We ran r2SCAN on the (10-10) surface plane of hexagonal PtPb (outermost layer Pb, subsurface 2 Pt) and found that its surface energy is 0.73 J/m².

We ran r2SCAN on the (010) surface of Ca3Ru2O7 (P2/c) (ending in 2 O over 2 O and 2 Ca) and found that its surface energy is 1.20 J/m².

We ran r2SCAN+rVV10 on the (21-30) surface plane of potassium molybdenum telluride (KMo3Te3) (No. 176) (outermost layer Te, subsurface a half-occupied layer of Mo2Te4, K, 2 Mo, Te and 2 Mo) and found that its surface energy is 0.34 J/m².

When the (0 1 0) surface plane of Ruddlesden–Popper Sr3Ru2O7 (No. 68) (outermost layer O, subsurface Sr) is calculated with r2SCAN, the surface energy is 0.70 J/m².

When the (001) surface of CuInSe2 (P-4m2) (ending in half a plane of Cu over Se) is calculated with r2SCAN+rVV10, the surface energy is 0.40 J/m².

We ran r2SCAN on the (10-10) surface plane of Y8CuAl3 intermetallic (No. 186) (outermost layer a half-occupied layer of Y, subsurface Y) and found that its surface energy is 1.24 J/m².

When the (001) surface of ZnPt3O6 (Cmmm) (ending in half a plane of Pt2O2 over ZnPtO4) is calculated with r2SCAN, the surface energy is 2.04 J/m².

We ran r2SCAN on the (3 1 0) surface plane of hafnium telluride (Hf5Te4) (No. 87) (outermost layer Te (out of HfTe), subsurface Hf, Te, Hf (out of HfTe) and Hf) and found that its surface energy is 0.75 J/m².